Crystal; System; Method; Remark; Maximum zone-center phonon frequency (no LO-TO splitting) [cm-1]
orthorhombic SnAg3; under biaxial strain of +2% in the (001) plane; MACE-MPA-0 (machine-learned potential); without LO-TO splitting; 126